gaseous Si(O)H (name: hydridooxosilicon) was studied in binary-encounter-Bethe (BEB) theory on Hartree-Fock orbitals with an ωB97M-V threshold (remark: not checked against measurements), where its electron-impact total ionization cross section (TICS) at 70 eV equals 4.89 Å², its electron-impact total ionization cross section (TICS) at 100 eV equals 4.77 Å², its electron-impact total ionization cross section (TICS) at 200 eV equals 3.81 Å², its electron-impact total ionization cross section (TICS) at 500 eV equals 2.25 Å² and its electron-impact total ionization cross section (TICS) at 1000 eV equals 1.36 Å².
Interstitial tantalum atom at a 30° Shockley partial dislocation in Si [#227] (Burgers vector 1/6⟨112⟩, line along ⟨110⟩, glide plane (111), core structure: glide set, with its core atoms paired along the line, one defect per 15.4 Å of line) was studied in HSE06 on r²SCAN geometries (remark: the same calculation in r2SCAN missed its lab check), where its binding energy to the dislocation (positive = attractive) at a Fermi level 0.16 eV above the VBM equals 0.12 eV and its binding energy to the dislocation (positive = attractive) at a Fermi level 1.11 eV above the VBM equals 0.19 eV.